According to BLYP, Sr$_2$Ti$_2$Sb$_2$OF$_2$ (I4/mmm) (constrained to the Sr$_2$Ti$_2$As$_2$OF$_2$ lattice) has a theoretical band gap of 0.00 eV. According to DFT-PBEsol, Zn$_5$Ge (R32) has a density of states within about 0.2 eV of the Fermi level of 0.225 states/eV per atom.